{"formula": "Pb2LaTaO6", "sg": "C2/m", "xc": "DFT-PBE", "average nearest-neighbor distance at the 5-coordinate Pb site [Å]": 2.606}